Simulation summary

DFT (PBE) run on InPb (R-3m) finished: density of states at the Fermi level = 0.467 states/eV per atom, mean Fermi velocity = 11.88 10⁵ m/s, shear modulus (Hill average) = 8.02 GPa, Young's modulus (Hill average) = 22.46 GPa, elastic constant C11 = 51.25 GPa, elastic constant C12 = 31.35 GPa
revPBE run on PtMn3 (P6_3/mmc) finished: density of states at the Fermi level = 0.469 states/eV per atom
DFT (r2SCAN) run on TiTaSi2 (R-3m) finished: density of states at the Fermi level = 0.603 states/eV per atom, mean Fermi velocity = 4.806 10⁵ m/s
PBE+D3(BJ) run on IrSe2 (P-3m1), +2.4% biaxial strain in the (0001) plane finished: density of states at the Fermi level = 0.660 states/eV per atom, mean Fermi velocity = 3.985 10⁵ m/s, energy relative to the unstrained cell = 13.80 meV/atom, mean in-plane stress, positive in tension = 4.610 GPa
DFT (r2SCAN) run on Ge2InGaTe5 (P3m1), at 3 GPa finished: density of states at the Fermi level = 0.297 states/eV per atom
DFT (PBE) run on Rh2PtRu3 (P3m1) finished: density of states at the Fermi level = 1.169 states/eV per atom
DFT-LDA run on WC-type NbN finished: density of states at the Fermi level = 0.118 states/eV per atom
DFT (r2SCAN) run on NiRuGe2 (P2_1), +1% biaxial strain in the (010) plane finished: density of states at the Fermi level = 0.139 states/eV per atom
DFT (r2SCAN) run on PtPdGeSi (Pm) finished: density of states at the Fermi level = 0.249 states/eV per atom
DFT (PBE) run on Ni3Ta3Ge2Si (P-6) finished: density of states at the Fermi level = 0.833 states/eV per atom
DFT (r2SCAN) run on moncheite (PtTe2) finished: density of states at the Fermi level = 0.415 states/eV per atom, mean Fermi velocity = 5.572 10⁵ m/s
DFT (PBE) run on rock-salt ZrN finished: density of states at the Fermi level = 0.318 states/eV per atom, mean Fermi velocity = 10.68 10⁵ m/s